Q: What does rMGGAC give for a neutral Ni-on-Ga antisite (Ni(Ga)) in NiZnGa (space group P4_2/mmc) (cell size N_atoms = 24)?
A: The density of states within about 0.4 eV of the Fermi level is 0.436 states/eV per atom.

Q: What does r²SCAN+rVV10 give for a sheet of MoVSe2Te2 (space group Pm) (2 layers) (remark: doubtful)?
A: The work function is 5.28 eV.

Q: What does r²SCAN+D3(BJ)-ATM give for H substituting for O (H(O)) in CaZrTeO6 (space group P312) (1 out of 18)?
A: The net spin moment of the cell is 1 μB and the largest spin moment on one atom is 0.145 μB.

Q: What does PET-OMAD-S (machine-learned potential) give for W2GeSi3 (space group P2_1/m)?
A: The bulk modulus is 208 GPa.